Calculated properties

a 4-atom Pd cluster on α-cristobalite SiO2(101) with 4.9 F per nm², lowest form found, unreacted with the surface / r2SCAN+rVV10 (remark: this method missed its lab check; this method wrongly makes the bulk metal magnetic) / excess energy per atom relative to the bulk metal 2.29 eV
cubic zinc sulfide, V_Zn–Al_Zn center, charge -1, atom: S with 3 Zn at 2.26 Å, 2.2 Å from the defect / r2SCAN / ground-state q_Bader(S) -0.89 e / shift in the QTAIM atomic charge of S from its value in the defect-free crystal 0.05 e
clean Cu(111), surface Cu atom (bonded to 9 Cu, and to Si of the adsorbate; level with the adsorbate-free surface's top heavy atom) beside reacted SiH2Br2 (split into BrH2Si (on Cu) and Br (on Cu)), surface coverage 1.14 nm⁻² / r2SCAN ΔSCF on r2SCAN+rVV10 geometries (remark: its lab check passed, but had no case like this; other products may be lower) / Cu 2p3/2 binding energy (referenced to the Fermi level, calibrated to one measured line) 933.07 eV / ΔEB(Cu 2p3/2) relative to the substrate line 0.27 eV / initial-state contribution to the Cu 2p3/2 core-level shift relative to the substrate peak 0.34 eV / final-state term of ΔEB(Cu 2p3/2) relative to the substrate peak -0.07 eV
hexagonal gallium nitride, F_i–Cd_Ga center, charge -1, spin 1/2, about C1 symmetry, nucleus: Cd with 4 N at 2.15 to 2.52 Å and 1 F at 2.37 Å, part of the defect, 2.52 Å from the atom with the most spin / PBEsol on HSE06 geometries (remark: the isotropic part lacks core polarization) / Fermi contact coupling constant of ¹¹¹Cd 137 MHz / anisotropic ¹¹¹Cd hyperfine coupling constant b (A∥ = a + 2b) -20.8 MHz
free-standing (100) slab of polar orthorhombic (Pca21) ZrO2 with 6 cation layers, polar axis c, 1×2 cell, bare, doped with 1 Nb for Zr and 1 N for O per 51 Å² cell, dopants in the middle layers / r2SCAN+rVV10 (remark: not checked against measurements; the doped film is only metastable) / average effective coordination number of Nb 5.2 / average bond length around niobium 1.996 Å / average Bader charge of Nb 2.73 e / ⟨N_cat⟩ of N 4 / average bond length around nitrogen 2.180 Å / average Bader charge of N -1.56 e
the reaction SiH3N(CH3)2* → N(CH3)2* + SiH3* on Ru/Si-terminated CsCl-type RuSi(110) precovered with 12.3 O per nm², 0.97 nm² cell / RPBE//rev-vdW-DF2 (remark: the surface itself rearranges; counts from the reactant's rearranged layer; the top may be too high, as its layer is in a higher form than the reactant's; the search may have missed a lower arrangement of the layer; may include a further rebuilding of the surface) / ETS relative to the gas-phase reactant 2.94 eV
Zn2SnO4 (P4122) with Mo at 6.25% of the Sn positions and a dopant density of 7.7×10^20 cm^-3, periodic dopants in charge state q = 0, undoped lattice parameters from r2SCAN, w/o SOC / r2SCAN (remark: not checked against measurements; one dopant per cell can't show mixed charge states) / number of free charge carriers in the host bands per impurity atom 0.00
CH2CHNCH2 adsorbed on Al-terminated NiAl(100) / rev-vdW-DF2 / d(C_ads–Al_surf), shortest 2.05 Å / d(N_ads–Al_surf), shortest 2.00 Å / carbon–hydrogen bond length in the adsorbate 1.10 Å / C–C bond length in the adsorbate 1.44 Å / longest C–N bond in the adsorbed species 1.47 Å
reaction C2H2* → 2 CH* on Si/Ti-terminated C54-TiSi2(131) (axes a < b < c) / harmonic transition-state theory on r2SCAN+rVV10//rev-vdW-DF2 (remark: the same calculation in rev-vdW-DF2 missed its lab check on barriers) / log10 of the forward rate constant in s⁻¹ at 200 °C 2.0 / log10 of the forward rate constant in s⁻¹ at 300 °C 4.0 / log10 of the forward rate constant in s⁻¹ at 400 °C 5.4 / log10 of the reverse rate constant in s⁻¹ at 300 °C, per site at unit coverages 1.1 / log10 of the probability of reaction per surface impingement from the gas at 300 °C 0.0
a free-standing (010) film of 6 cation layers cut from antipolar orthorhombic (Pbca) HfO2, indexed on a 10.0 × 5.2 × 5.0 Å cell, with 2 × (O replaced by 2 F) on each face per 50 Å² cell / r2SCAN+rVV10 (remark: not checked against measurements) / mean Bader charge of the cations in cation layer 1, counted inward from the surface and averaged over the two faces 2.68 e / mean Bader charge of the cations in cation layer 2, counted inward from the surface and averaged over the two faces 2.66 e / mean Bader charge of the cations in cation layer 3, counted inward from the surface and averaged over the two faces 2.66 e
OH adsorbed on the Mo(321) surface precovered with 1.2 × 10^14 C6H6/cm², slab cell with a surface area of 1.67 nm² / r2SCAN+rVV10//rev-vdW-DF2 (remark: the same calculation in rev-vdW-DF2 missed its lab check on clean surfaces; the clean surface's cell may differ in width) / weakening of adsorption relative to the clean surface (positive if weaker) 0.09 eV
parallel bilayer of Sb2Te3 in AbCaB BcAbC stacking, stacking listed bottom to top, anions in uppercase / rev-vdW-DF2 (remark: not checked against measurements; sensitive to the choice of valence shells) / energy relative to AbCaB CaBcA stacking 170.45 meV per unit cell / van der Waals gap (distance between facing atomic planes) 3.825 Å